Computed values

- bare Ru(0001) slab, inhibitor layer of 2,2,6,6-tetramethyl-3,5-heptanedione (enol) (bound by Hthd → C11H19O2* + ½ H2), simulation cell cross-section 1.57 nm²: optB88-vdW//r2SCAN+rVV10 (remark: r2SCAN+rVV10 missed its lab check on layers' densities and losses) maximum coverage before sites run out or added molecules gain over 2.0 eV less than the first 1.9 molecules per nm²
- amorphous InGaZnO4, O atom (neighbours Ga at 1.84 Å (which has 4 O), Ga at 1.88 Å (4 O), In at 2.29 Å (6 O), Zn at 2.39 Å (5 O); 3.27 Å from the defect) at interstitial H (charge -1; as H on metal; nearest metals Ga at 1.5 Å, Zn at 2.3 Å, Ga at 2.5 Å, Ga at 2.9 Å and Zn at 3.0 Å): LAK ΔSCF on r2SCAN geometries (remark: not checked against measurements; a learned potential made the glass; the structure isn't a minimum in HSE06; usually not the lowest form at this charge; without the cell's charged background, about 0.2 eV higher per unit of positive charge) O 1s core-level shift (CLS) from the mean O binding energy in the pristine film 0.25 eV
- non-crystalline In-Zn oxide of metal composition In:Zn = 5:1, O atom (neighbours In at 2.04 Å (which has 5 O), In at 2.07 Å (3 O), In at 2.13 Å (5 O); 2.86 Å from the defect) at an O vacancy (charge +1; the missing O was bonded to 1 In and 2 Zn; nearest metals In at 1.7 Å, Zn at 2.1 Å, Zn at 2.7 Å, In at 3.6 Å and In at 3.6 Å): HSE06 on r2SCAN geometries (remark: a learned potential made the glass; this form is never the stable one in HSE06) site-projected s spin magnetisation (PAW sphere) 0.005 electrons, np↑ − np↓ within the atomic PAW sphere 0.052 electrons
- acetylacetone (enol) adsorbed on Ir(111), with a quarter layer of O in fcc hollows (2×2), coverage 0.98 per nm², intact: rev-vdW-DF2 (remark: a bond of the surface opens) length of the shortest adsorbate-to-surface C-O bond 1.36 Å
- antipolar Pbca HfO2 doped with 50 cat.% Zr that successively fills adjacent cation planes perpendicular to the b axis of the polar phase, Hf16Zr16O64 supercell, zero stress: r²SCAN (remark: not checked against measurements) energy difference from the polar Pca2_1 phase, E − E(Pca2_1) -12.8 meV per formula unit
- gas-phase reaction Ti(NMe2)4 → TiH(NMe2)3 + MeN=CH2: ωB97M(2)//PBE0-D3(BJ) (remark: not checked against measurements) reaction enthalpy ΔHr at T = 298 K 191.0 kJ/mol
- a Ta vacancy in a stack of amorphous Al2O3 between TaN(001) electrodes with 4.8 more O per nm², in the electrode's outer plane at interface 1, at a site bonded to 5 N + 1 O, 8.0×10¹³ per cm²: HSE06 (remark: one site in one model; only its sign was checked against measurements) ΔΦB,n (> 0 when the effective work function increases) 0.23 eV
- CH3Cl adsorbed on W(110): rev-vdW-DF2 ΔZPE of adsorption 0.02 eV, net Bader charge of the adsorbate -0.03 e, adsorption-induced work function change at a coverage of one adsorbate per 1.14 nm² -0.74 eV, highest-frequency harmonic mode of the adsorbate 3087 cm-1
- non-crystalline In-Zn oxide of metal composition In:Zn = 1:3, O atom (bonded to 4 Zn; 3.50 Å from the defect) at interstitial H (charge -1; as a hydroxyl; nearest metals Zn at 2.2 Å, Zn at 2.3 Å, Zn at 2.4 Å, Zn at 2.6 Å and In at 2.8 Å): HSE06 on r2SCAN geometries (remark: such values missed their lab check; a learned potential made the glass; it may ionize in a larger cell; metals trap two of the electrons, and in HSE06 such forms are almost never as stable as charge +1) nuclear quadrupole coupling constant C_Q of ¹⁷O 5.22 MHz
- Al [#225], magnesium replacing aluminum at the pure edge (1/2)⟨110⟩ dislocation, b = 1/2⟨110⟩, line direction ⟨112⟩, slip plane (111), defect spacing of 9.8 Å along the line: PBEsol nearest-neighbor distance of Mg at the dislocation core 2.8 Å, Löwdin atomic charge of Mg at the dislocation core 1.46 e, distance of the lowest-energy site from the dislocation core centre 2.8 Å, percentage excess in Voronoi volume at its preferred site in the pristine core 8.0 %
- bare Mo(110) slab, tricarbonyl(trimethylenemethane)ruthenium adsorbed on a full inhibitor layer of butanethiol (bound by BuSH → C4H9S* + ½ H2; 5.9 per nm²), simulation cell cross-section 1.54 nm²: r2SCAN+rVV10 (remark: not checked against measurements) non-dissociative adsorption energy (negative if bound) -0.38 eV
- In-Ga-Zn oxide (amorphous, 1:2:1 metal atomic ratio), O atom (bonded to 3 Ga at 1.85 to 1.90 Å) (the higher in coupling of 2 such), pristine, quenched model 4: r2SCAN with semicore states (remark: such values missed their lab check; a learned potential made the glass) nuclear quadrupole coupling constant C_Q of ¹⁷O 6.22 MHz
- Si-terminated NbSi2(10-12) slab with Mg substituted at one Si site 4.1 Å below the surface: rev-vdW-DF2 height h of Mg above the top atoms of the bare surface -4.07 Å, Mg offset from the lattice site 0.08 Å, shortest Mg–Si distance 2.61 Å, shortest Mg–Nb distance 2.76 Å, q_Bader(Mg) 1.45 e, greatest distance moved by a host atom 0.24 Å
- TiO2 anatase, (100) film at +0.5% biaxial strain, space group Imma, the ideal anatase cell's axes, single domain at 0 K and fixed strain: PBEsol (remark: the same calculation in r2SCAN+rVV10 missed its lab check) relative permittivity normal to the film between −1 and +1 MV/cm 59.4, through-thickness polarization induced by a 1 MV/cm field 5.17 μC cm⁻², energy-storage density W at 1 MV/cm normal to the film 2.57 J/cm³
- ZrO2 (Pca2₁), (001)-oriented film, +1% biaxial strain: HSE06 on r2SCAN+rVV10 geometries (remark: not checked against measurements) calculated band gap Eg 5.5 eV
- Al2O3 [R-3c], corundum-type structure, in biaxial tension in (0001), equal strains in the plane, free along its normal: r²SCAN (remark: past the first instability in r2SCAN) mean in-plane true stress σ∥ (biaxial ε = 16%) 54.8 GPa, mean in-plane true stress σ∥ (biaxial ε = 18%) 55.4 GPa, mean in-plane true stress σ∥ (biaxial ε = 19.1%) 55.2 GPa, mean in-plane true stress σ∥ (biaxial ε = 19.6%) 55.0 GPa, mean in-plane true stress σ∥ (biaxial ε = 20%) 54.7 GPa, mean in-plane true stress σ∥ (biaxial ε = 20.5%) 54.2 GPa
- isomerization of cyclic CCHCHCHCH(ads) to CHCHCHCHC(ads) over Al/Ir-terminated IrAl (110): optB88-vdW//rev-vdW-DF2 (remark: not checked against measurements) reaction energy with each species adsorbed separately 0.30 eV
- In-Ga-Zn oxide (amorphous, 4:2:3 metal atomic ratio), In atom (bonded to 5 O; 2.38 Å from the defect) at an O vacancy (charge +2; the missing O was bonded to 3 In; nearest metals In at 2.3 Å, In at 2.4 Å, In at 2.7 Å, Ga at 3.0 Å and Zn at 3.1 Å): r²SCAN (remark: such values missed their lab check, which had only other elements; a learned potential made the glass; includes a lasting rearrangement of the glass) ¹¹⁵In quadrupole coupling C_Q (eQV_zz/h) 254 MHz, electric field gradient asymmetry parameter 0.36
- OSG (SiCOH) with two methyl groups per three Si atoms (modeled as Si27C18O45H54), one HCl molecule, bottleneck geometry for a single cell: centre to nearest atom of the empty glass 2.34 Å, shortest guest–glass separation H···H 1.97 Å: r2SCAN+rVV10 (remark: not checked against measurements; the glass is a bond-switching model; one of the path's saddles is unconfirmed, so the barrier may be too low; a lower path may be missing; the top is approximate, as no saddle converged) energy barrier for permeation from the gas phase to the highest saddle point on the most favourable path through the glass -0.07 eV, energy barrier for diffusion along the easiest path through the glass (highest point minus lowest-energy site) 0.37 eV, zero-point energy correction to the permeation barrier 0.03 eV
- an isolated pair of neutral S and Ta atoms, lowest electronic state found: scalar-relativistic r2SCAN HOMO energy at 0.6 Å -3.79 eV, HOMO energy at 0.7 Å -3.82 eV, HOMO energy at 0.8 Å -3.96 eV, HOMO energy at 0.9 Å -4.19 eV, HOMO energy at 1 Å -4.10 eV, HOMO energy at 1.1 Å -3.66 eV
- amorphous HfO2 with 6.7 OH/nm², reaction [CH3O3S]* + HfCp(NMe2)3 → NMe2* + [CH3O3S]Hf(C5H5)(NMe2)2* (HfCp(NMe2)3 = (cyclopentadienyl)tris(dimethylamido)hafnium) at a full inhibitor layer of methanesulfonic acid (bound by MeSO3H + OH* → CH3SO3* + H2O; 4.2 per nm²), 1.19 nm² supercell, gas pressure 10 Pa: transition-state theory on r2SCAN+rVV10 (remark: not checked against measurements; from a constrained structure, not a true saddle; one patch of a glass that a learned potential made; with estimated vibrations) Ea(from adsorbed state, 250 °C) in the Arrhenius rate law 1.98 eV, log₁₀ of the Arrhenius prefactor for the surface reaction starting from the adsorbed state, in s⁻¹, at 250 °C 8.1, log k (base 10, k in s⁻¹) for the surface reaction from the adsorbed state at 250 °C -10.9, log10 of the site-normalized forward reaction rate in s⁻¹ at 250 °C, treating the reaction as irreversible -19.6
- Si, substitutional tellurium dopant (Te_Si), [defect] = 1×10²⁰ cm⁻³, q = +2, ignoring scattering from mobile carriers: r2SCAN + T-matrix and Boltzmann transport (remark: this method missed its lab check on dopants that give free carriers) lattice thermal conductivity κL at 300 K in the mass-only approximation for defect scattering 73.3 W m⁻¹ K⁻¹, κ_lat at 300 K with the defect modeled as a pure force-constant perturbation 134 W m⁻¹ K⁻¹
- α-cristobalite SiO2(101) surface with 4.9 NH2/nm², band of the rock of CH3 bonded to N (mixed with the rock of CH3 bonded to C; the lower in wavenumber of 2 such; 5 modes per cell) at the reacting site after the step N-H* + Hf(NEtMe)4 → N-Hf(NEtMe)3* + HNEtMe, supercell cross-section 1.6 nm²: rev-vdW-DF2 (remark: not checked against measurements; one of several forms of this termination; the product may have lower forms) IIR per cell (E ⊥ surface) 5.9 km/mol
- the gas-phase dissociation SbCl2(OMe)⁺ → SbCl2⁺ + OCH3: ωB97M-V//ωB97X-D3(BJ) (remark: not checked against measurements) energy of dissociation at 0 K 1.56 eV
- bare TiN(100) surface, reaction MoCl5 → MoCl4* + Cl* at a full inhibitor layer of bis(dimethylamino)dimethylsilane (bound by SiMe2(NMe2)2 → SiC4H12N* + C2H6N*; 1.1 per nm²), less one molecule per cell,, 1.78 nm² supercell, gas pressure 10 Pa: transition-state theory on rev-vdW-DF2//r2SCAN+rVV10 (remark: not checked against measurements; with estimated vibrations) Ea(from adsorbed state, 400 °C) in the Arrhenius rate law 0.84 eV, log k (base 10, k in s⁻¹) for the surface reaction from the adsorbed state at 400 °C 6.9, decadic logarithm of the reverse reaction rate constant, k in s⁻¹, at 400 °C 4.5, log10 of the site-normalized forward reaction rate in s⁻¹ at 400 °C, treating the reaction as irreversible 4.1
- free pair of neutral bromine and lutetium atoms, vs. Ecm, classical scattering on the repulsive part of V(r), lowest state found: scalar-relativistic r2SCAN (remark: not checked against measurements) σm at 100 eV 4.91 Å², σm at 300 eV 3.09 Å², σm at 1000 eV 1.72 Å², σm at 3000 eV 0.963 Å²
- α-AlF3(01-12) with a single AlF3 ad-unit, reaction Al* + F* + CH4(g) → Al(CH3)* + HF(g) at the added Al atom (originally bonded to 5 F), 1.92 nm^2 surface supercell: r2SCAN+rVV10 (remark: not checked against measurements) reaction energy of the ligand's uptake 1.87 eV
- gas-phase dissociative electron attachment e⁻ + TiCpMe3 → TiCpMe2⁻ + CH3: r2SCAN-D4//ωB97X-D3(BJ) (remark: not checked against measurements) 0 K thermochemical limit for the reaction 1.78 eV
- non-crystalline In-Ga oxide of metal composition In:Ga = 3:1, O atom (bonded to 4 In; to 3 In without the defect; 2.58 Å from the defect) at interstitial H (charge -1; as a hydroxyl; nearest metals In at 2.5 Å, In at 2.5 Å, In at 2.8 Å, In at 3.0 Å and In at 3.1 Å): LAK on r2SCAN geometries (remark: such values missed their lab check; a learned potential made the glass; it may ionize in a larger cell; metals trap two of the electrons, and in HSE06 such forms are almost never as stable as charge +1; includes a lasting rearrangement of the glass) nuclear quadrupole coupling constant C_Q of ¹⁷O -2.41 MHz
- one Ta atom on free-standing monolayer 1T-ZrS2 with one S vacancy in the upper face: HSE06+rVV10 on r2SCAN+rVV10 geometries (remark: not checked against measurements; may not be converged; a trap on the path costs more to leave) crossing barrier from the upper face to the lower face, with the landed adatom as initial state 1.54 eV, penetration barrier from below, relative to the landing site 2.42 eV
- the gas-phase dissociative ionization e⁻ + GaEt2Cl → GaEt2⁺ + Cl + 2 e⁻: B2GP-PLYP-D3(BJ)//ωB97X-D3(BJ) (remark: not checked against measurements) 0 K thermochemical limit for the reaction 10.43 eV
- β-ZrF4(100) + 1 ZrF4 unit, reaction Zr(hfac)3* + F* + Hhfac(g) → Zr(hfac)4* + HF(g) at the added Zr atom (originally bonded to 6 F), 1.54 nm^2 surface supercell: ωB97M-V//r2SCAN+rVV10 (remark: not checked against measurements; a state may be metastable; crowded by its periodic images) reaction energy of the ligand's uptake 0.42 eV